Calculated properties

Task: estimate the B3LYP-D4/C-PCM result for the first transition state in the aqueous cleavage of the Si-Si bond of Si(OH)2-Si on an edge of a ten-atom cage cut from silicon and capped with H, as on a (100) face (a cluster model of silicon) by F⁻ with NH4⁺ (3 further explicit waters, etchant at 1 mol/L, its parts already together, associative path; at this point: Si-F forms).
Answer: distance between the central Si and the leaving Si 2.397 Å, abs(ν_imag) 142 1/cm, length of the partially formed Si-F bond 2.174 Å and angle of the bond being formed to the leaving-group bond 173 degrees